formula, space group, system, theory, remark, formation energy from the elements [eV/atom]
KAg2PCl6, R3, -, PET-MAD-S 1.6 (machine-learned potential), -, -0.94
Hf3Au5, P4/mmm, -, DFT (PBEsol), -, -0.59
Ag3Sb2, Ibam, -, DFT (r2SCAN), -, 0.13
BaAuGa, Pnma, -, DFT (PBEsol), -, -0.60
BaCa3Se4, Imma, -, hybrid DFT (HSE06), -, -2.17
BaZnSb2, P4/nmm, -, MACE-MPA-0 (machine-learned potential), -, -0.61
Cu2CdGeTe4, P1, -, AM05, doubtful: it includes the strain energy of another functional's geometry, 0.01
CuZnTe2, P3m1, -, r2SCAN+D3(BJ), doubtful: it includes the strain energy of another functional's geometry, -0.25
MgCo2Cd, P4/mmm, -, DFT (PBEsol), not the ground state, 0.28
W3SnSe8, P-6m2, -, r2SCAN-L, doubtful: it includes the strain energy of another functional's geometry, -0.38
Cr2Pd3Pt3, Fmmm, spins ferromagnetic, DFT (PBEsol), -, -0.16
PbCr2O5, P2_1/m, -, WC, not the ground state; doubtful: it includes the strain energy of another functional's geometry, -1.75